Calculated properties

transition-state theory on r²SCAN+rVV10 (no better than guessing on published processes) predicts that the initial uptake of MoOCl4 after the inhibitor acetic acid (100 Pa; a layer with a one-molecule gap in each cell wherever it stays) on bare W(110) versus amorphous SiO2 with 4.1 OH per nm² (precursor at 10 Pa) (remark: this method missed its lab check on sticking probabilities; first steps on ideal surfaces, not a film's selectivity; one patch of a glass that a learned potential made; the slab has a lower form; this approach missed its lab check on selectivity; uptake on W(110) is rough) has a log10 of the uptake rate on W(110) over that on SiO2 (250 °C) of 6.2.